Within vdW-DF2, Rb substituting for Ba in Ba2BiTaO6 in R-3 (1 in 6) (remark: doubtful: the moment doesn't fit the electron count, so bands are partly filled on this k-mesh) is found to have a M$_{tot}$ per cell of 0.750 μ_B and a largest atomic spin magnetic moment of 0.116 μ_B.
Within r²SCAN+D3(BJ)-ATM+SOC, neutral Sb on the Au site (Sb$_\text{Au}$) (8-fold site) in tetragonal Au$_{3}$Ca$_{4}$Sb in I4/mmm, #139 (32-atom cell) is found to have a density of states within about 0.4 eV of the Fermi energy of 0.342 states/eV per atom.
Within PET-OMAD-S (machine-learned potential), monoclinic Ag$_{2}$AlLa$_{8}$ in C2/m, #12 is found to have a mean atomic volume of 29.5 A^3/atom.
Within DFT-r2SCAN, a vanadium atom occupying a Ga lattice site in zinc blende GaP in F$\bar{4}$3m, #216 (1 in 27) is found to have a substitution energy of 0.63 eV.
Neutral Ca on the Al site (Ca$_\text{Al}$) (next to 6 Al and 4 Ni) in orthorhombic Al$_{7}$CaNi$_{5}$ in Imm2, #44 (26-atom cell) was studied in DFT-HSE06, where its density of states within about 0.4 eV of the Fermi energy equals 0.352 states/eV per atom.
Neutral B in an interstitial position (B$_\text{i}$) in orthorhombic AgAl$_{3}$Cu$_{4}$ in Pmma, #51 (32-atom cell) was studied in r²SCAN+SOC, where its density of states within about 0.4 eV of the Fermi energy equals 0.206 states/eV per atom.
The (110) surface of Ag2Al in C2/c (8.2 Å film) was studied in DFT-r2SCAN (remark: doubtful: a label or description may not fit the structure that was computed), where its density of states within about 0.2 eV of the Fermi energy equals 0.240 states/eV per atom.
Within OFR2, triclinic Al$_{5}$Ga$_{3}$Ge$_{4}$O$_{20}$ in P1, #1 (remark: doubtful: it includes the strain energy of another functional's geometry) is found to have a formation energy referenced to the Pnnm phases of Ga$_{2}$GeO$_{5}$ and Al$_{2}$GeO$_{5}$ of 2.187 meV per atom.
A neutral Se vacancy (site 2 of 4) in Zr2TiS2Se4 in P3m1 (36-atom cell) was studied in r²SCAN+D3(BJ), where its calculated HOMO-LUMO gap equals 0.000 eV.
Within PET-MAD-S 1.6+D3(BJ) (machine-learned potential), a neutral Ga interstitial in InGaB2P4 in Amm2 (32-atom cell, from the pure elements) is found to have a formation energy of 3.18 eV.
the orthorhombic Mg$_{2}$ScSn$_{3}$(0 1 0) surface in Cmmm, #65 (21.4 Å film) was studied in DFT-HSE06, where its vacuum work function equals 3.80 eV.
Within DFT-r2SCAN, an As atom occupying a P lattice site (As$_\text{P}$) in monoclinic H$_{2}$MnPCO$_{6}$ in C2/m, #12 (1 in 4) (remark: doubtful) is found to have a substitution energy of 3.93 eV.